DFT-PBEsol run on KGaBiH (P3m1, #156) finished: energy of formation = -0.25 eV per atom
DFT (r2SCAN) run on Cd2As3I (C2/c, #15), -1% (010) biaxial strain finished: calculated smallest direct gap = 1.478 eV
PET-MAD-S 1.6 (machine-learned potential) run on Cs2PdH6 (Fm-3m, #225), lattice fixed to that of Rb2PdH6 finished: longitudinal speed of sound in a polycrystal = 2.766 km/s, transverse speed of sound in a polycrystal = 0.779 km/s, elastic Debye temperature = 102.9 K
rev-vdW-DF2 run on FeGeOS (P4/nmm, #129) finished: reflectance at 589 nm = 15.42 %, refractive index at 589 nm = 1.601, extinction coefficient at 589 nm = 0.898, refractive index at 193 nm = 1.869, extinction coefficient at 193 nm = 0.974